First-principles data

PET-OMat-S (machine-learned potential) run on germanium (P43212), Ni substitutional (NiGe) (site 1 of 2), substituted fraction x = 1/48 finished: substitution energy = 1.02 eV
MACE-MPA-0 (machine-learned potential) run on Ti2Si2MoC5 (R3m), Ga substituting for Si (site 2 of 2), 1 in 8 finished: substitution energy = 1.48 eV
GGA-PBEsol run on Sn6Nb6Ca (P6/mmm), Sn-site Bi (BiSn) (site 2 of 3), substituted fraction x = 1/18 finished: substitution energy = 0.36 eV
r2SCAN+SOC run on L12 TiAl3 (Pm-3m), Mg substituting for Ti, 1 in 8 finished: substitution energy = 1.87 eV